Simulation summary

formula	case	method	min. d(F–La), adsorbate F to surface La [Å]	largest change in d(C–F) from the free to the adsorbed molecule [Å]
CF$_{4}$/hexagonal La$_{2}$O$_{3}$(0001) (clean)	0.83 intact molecules per nm²	r2SCAN+rVV10	2.96	0.011